## LuIrIn (P-62m, hexagonal)
r2SCAN results
bulk modulus: 127 GPa

## Li2Zn3SnS6 (P-42_1m, tetragonal)
r2SCAN results
bulk modulus: 52 GPa

## D022 TaPd3 (I4/mmm)
r2SCAN results
bulk modulus: 231 GPa

## GeS2 (I-4)
r2SCAN+rVV10 results
bulk modulus: 12 GPa
expt.: GeS2 (amorphous): bulk modulus 13.5 GPa

## NaMgBi (P-62m, hexagonal)
r2SCAN results
bulk modulus: 32 GPa

## Ti4Ir7Ge6 (Im-3m)
r2SCAN results
bulk modulus: 220 GPa

## CaPd2B (P6222)
r2SCAN results
bulk modulus: 114 GPa

## Ba8Zn9Al2Si35 (R3)
r2SCAN results
bulk modulus: 70 GPa

## TaPd2 (Immm, orthorhombic)
r2SCAN results
bulk modulus: 224 GPa

## TaReO6 (P2_1, monoclinic)
r2SCAN results
bulk modulus: 38 GPa

## LiIrIn2 (Fm-3m, cubic)
r2SCAN+rVV10 results
bulk modulus: 123 GPa

## TiCoP (Pnma, orthorhombic)
r2SCAN results
bulk modulus: 226 GPa

## Lu2WO6 (P2/c)
r2SCAN results
bulk modulus: 180 GPa

## Na2AcNiAl21O35 (P-1, triclinic)
r2SCAN results
bulk modulus: 173 GPa

## calcium dioxide (C2/c, monoclinic)
r2SCAN+rVV10 results
bulk modulus: 102 GPa

## KAlO(TeO3) (Cmc21)
r2SCAN results
bulk modulus: 31 GPa